Calculated properties

At the DFT-HSE06 level, a Ga(Li)⁰ center in GaRh4LiO8 [F-43m, No. 216] (supercell of 56 atoms) shows a calculated largest energy gap near the Fermi level of 2.219 eV and a calculated HOMO-LUMO energy gap ΔEHL of 0.000 eV.